Calculated properties

## tetragonal Zr4O5N2 (101) surface (space group I4cm, No. 108)
r²SCAN results
surface energy: 1.62 J/m2

## orthorhombic NaSi3As3 (space group Pbam, No. 55), temperature: 300
r2SCAN+rVV10 results
lattice thermal conductivity in its best direction at 300 K by the Boltzmann equation in r2SCAN: 4.64 W/(m K)
mean lattice thermal conductivity with one isotope of each element at 300 K by the Boltzmann equation in r2SCAN: 2.00 W/(m K)
share of the heat-carrying phonons' scattering that is by four-phonon collisions at 300 K by the Boltzmann equation in r2SCAN: 19.7 %
free path beyond which half of the heat is carried at 300 K by the Boltzmann equation in r2SCAN: 11.8 nm
lattice thermal conductivity along a at 300 K by the Boltzmann equation in r2SCAN: 0.84 W/(m K)
lattice thermal conductivity along b at 300 K by the Boltzmann equation in r2SCAN: 0.42 W/(m K)

## K3AgAl4O8 (space group P212121)
r2SCAN+rVV10 results
density: 3.52 g/cm³
energy above competing phases: 36 meV/atom
cohesive energy: 5.39 eV/atom

## orthorhombic Zn2Pr (space group Imma, No. 74)
r²SCAN results
remark: 4f moments left out
net magnetic moment: 0.00 μB/atom